[DFT (PBEsol)] Al7P6As (R3m): lowest zone-center optical phonon frequency (negative if imaginary) = 49.95 cm^-1, one-third of the trace of the high-frequency dielectric tensor = 8.463, isotropic average of the lattice thermal conductivity tensor at room temperature = 43.65 W/mK, lattice thermal conductivity perpendicular to the c axis at room temperature = 51.49 W/mK, κ_L,c(300 K) = 27.96 W/mK, mean κ_lat of the monoisotopic crystal at room temperature = 43.65 W/mK
[WC] Cd2SeTe (I-42d): calculated energy gap = 0.51 eV
[DFT (PBEsol)] Sr2Ag2AsPO8 (Amm2), -2% strain applied along the [010] axis: lowest zone-center optical phonon frequency (negative if imaginary) = 35.11 cm^-1, one-third of the trace of the high-frequency dielectric tensor = 3.698, isotropically averaged refractive index n(λ → ∞) = 1.923
[DFT (LDA)] cubic titanium disulfide (Fd-3m): lowest zone-center optical phonon frequency (negative if imaginary) = 103.0 cm^-1
[hybrid DFT (HSE06)] magnesium sulfide (MgS) (R3m): calculated smallest direct gap = 4.531 eV
[PET-MAD-S 1.6 (machine-learned potential)] SrCd2Bi2 (C2/m), same cell size and shape as SrZn2Bi2 (remark: without LO-TO splitting): highest-frequency Γ mode without LO–TO splitting = 135 cm^-1
[hybrid DFT (HSE06)] BaCu3O4 (Cmmm) (remark: doubtful): calculated energy gap = 2.63 eV
[GW (G0W0@r2SCAN)] GeAs2Te4 (R-3m), -1.2% (0001) biaxial strain: calculated energy gap = 0.46 eV
[DFT (PBEsol)] MoTi5N6 (P4/mmm), same cell size and shape as ZrTi5N6: density of states within about 0.4 eV of the Fermi energy = 0.498 states/eV per atom
[hybrid DFT (HSE06)] Pb2STe (R-3m): calculated energy gap = 0.91 eV
[DFT (LDA)] zinc aluminate spinel (Fd-3m), -0.75% strain applied along the [110] axis: elastic strain energy = 0.532 meV per atom, uniaxial tensile stress (negative in compression) = -2.267 GPa
[PBEsol+D3(BJ)] P2SSe2 (Immm) (remark: doubtful): density of states within about 0.4 eV of the Fermi energy = 0.307 states/eV per atom